{"formula": "CrAmO3", "sg": "Pnma", "xc": "HSE06", "computed smallest direct gap [eV]": 2.81}